Calculated properties

formula & symmetry & method & result \\
\hline
Sc3AuZn3Si2 & P-62m & PBEsol & bulk modulus 113 GPa \\
tetragonal Sc$_3$RuAg$_2$ & #123 & HSEsol & volume 18.3 Å³/atom \\